Simulation summary

Q: What does ωB97M-V//ωB97X-D3(BJ) give for the gas-phase dissociation CH2CHO⁺ (rearranged) → CH2=C=O + H⁺ (parent molecule: vinoxy radical) (remark: not checked against measurements)?
A: The dissociation energy D_0 is 5.90 eV.